DFT results

[PBEsol] Ag2 Co3 Cu1 Ni6 Sn4 (Cm): density = 9.944 g/cm3, mean nearest-neighbor separation = 2.573 Å, a = 9.365 Å, b-axis lattice constant = 8.595 Å, lattice parameter c = 7.088 Å, angle between the a and c axes of the conventional cell = 131.3 deg
[HSE06+D3(BJ)] arsenic(III) selenide (As2Se3) (C2/m), rhodium at the arsenic position (Rh_As) (6-fold site), 1-in-12 replacement: calculated maximum bandgap in the neighbourhood of the Fermi energy = 1.190 eV, calculated electronic gap between occupied and empty levels = 1.190 eV; vs experiment: undoped As2Se3 (amorphous): optical gap = 1.7 eV (optical absorption edge)
[r2SCAN+SOC] ordered Zr0.5Ti0.5N (P4mm), carbon at the nitrogen position (C_N) (site 3 of 6), 1-in-24 replacement: substitution energy E_sub = 1.72 eV
[r2SCAN] Au1 Nb5(100) slab (Cmmm), 4.6 Å thick layer: mean nearest-neighbor separation = 2.774 Å, vertical distance between the film's topmost and bottommost nuclei = 3.639 Å, shortest nearest-neighbor distance = 2.754 Å
[r2SCAN] Ga1 Ir1 Zr4 (I422), neutral gallium monovacancy (V_Ga), 24-atom supercell: average DOS within approximately ±0.4 eV of the Fermi level = 1.038 states/eV per atom
[r2SCAN+D3(BJ)-ATM+SOC] Au2 Cu2 Sb1 Sn1(100) slab (I4mm), 8.3 Å thick layer: surface energy per unit area = 1.01 J m-2
[HSE06] Hg2Zn3S4Se (Cm), P substituting for S (site 3 of 4), 1 in 20: calculated maximum bandgap in the neighbourhood of the Fermi energy = 1.446 eV, calculated electronic gap between occupied and empty levels = 0.000 eV
[vdW-DF2] Ba4Sr4Ca5 (I4/m), (100) surface, 22.2 Å film: average DOS within approximately ±0.2 eV of the Fermi level = 1.548 states/eV per atom